Calculated properties

Crystal  Space group  Case  Method  Result  measured
In<sub>2</sub>AlN<sub>3</sub>  P-3m1  at p = 8 GPa  HSE06@PBE  computed energy band gap 2.23 eV  -
PbGe<sub>5</sub>C<sub>2</sub>  P3m1  at p = 1 GPa  rev-vdW-DF2  lattice parameter along the a axis 3.520 Å; c-axis lattice parameter 27.81 Å; ρ 6.616 g/cm³; mean NN distance 2.198 Å; smallest first-neighbour distance of carbon 1.974 Å; longest C–neighbour distance in the first coordination sphere 2.222 Å  -
Mn<sub>2</sub>Fe<sub>3</sub>  Fmmm  (001) in-plane biaxial strain of -2.4%  DFT-PBEsol  V/N 10.3 Å³/atom  -
Ce<sub>2</sub>YScO<sub>6</sub>  P3m1  shear strain of +3% between the [0001] and [1-100] directions  MACE-MPA-0 (machine-learned potential)  E<sub>strain</sub> 2.588 meV per atom; shear stress σ<sub>s</sub> 2.001 GPa  -
Hf3ZrO8  P-42m  -  DFT-r2SCAN  lattice parameter along the a axis 5.067 Å; c-axis lattice parameter 5.209 Å; ρ 9.370 g/cm³; mean NN distance 2.059 Å; smallest first-neighbour distance of zirconium 2.076 Å; longest Zr–neighbour distance in the first coordination sphere 2.076 Å  -
cubic SrSnO<sub>3</sub>  Pm-3m  -  HSEsol  computed energy band gap 3.06 eV  SrSnO3 (perovskite, Pnma): optical gap = 4.06 eV
AuCuSn<sub>2</sub>  P-3m1  -  PBEsol+D3(BJ)  density of electronic states g(E) within roughly 0.4 eV on either side of the Fermi level 0.326 states/eV per atom  -
TiVS<sub>4</sub>  P-3m1  (0001) in-plane biaxial strain of -2.4%  PBE+D3(BJ)  net spin moment 0.07 Bohr magnetons per atom  -